Simulation summary

A two-dimensional structure of titanium(IV) sulfide was studied in PET-MAD-S 1.6 (machine-learned potential), where its average in-plane Young's modulus Y2D equals 70.61 N/m.